DFT results

* In3SeF7, two-dimensional structure: DFT (PBEsol) (remark: doubtful) valence band maximum below the vacuum level 7.54 eV
* In3GaP2Sb2(11-20) slab (space group R3m, no. 160), t_film = 6.5 Å: DFT (PBEsol) valence band maximum below the vacuum level 4.94 eV
* BaSrCdAs2(010) slab (space group Cmc2_1, no. 36), t_film = 8.7 Å: MS-PBEl valence band maximum below the vacuum level 2.53 eV
* MgHgS2 (space group Pna21), (100) surface, 14.2 Å film: vdW-DF2 valence band maximum below the vacuum level 6.17 eV
* Mg2SSe (space group Pmmn), (100) surface, 5.6 Å film: TPSS valence band maximum below the vacuum level 4.65 eV
* HfPtS3Se, P_{Se} center in a sheet, doped with 25% phosphorus: r2SCAN+D3(BJ) (remark: doubtful) valence band maximum below the vacuum level 6.44 eV
* KBiSSe (space group R3m), (11-20) surface, 4.2 Å film: DFT (PBEsol) valence band maximum below the vacuum level 4.52 eV
* NiTi2O5(001) slab (space group Cmcm, no. 63), t_film = 4.9 Å: LDA+U valence band maximum below the vacuum level 5.70 eV